Task: estimate the DFT-LDA result for Cu₂BiAlSe₄ (No. 121).
Answer: calculated direct gap Eg,dir 0.565 eV